[r²SCAN-D4//ωB97X-D3(BJ)] the gas-phase dissociative ionization e⁻ + SiCpF3 → SiCpF2 + F⁺ + 2 e⁻ (remark: not checked against measurements): thermochemical threshold energy at 0 K = 24.33 eV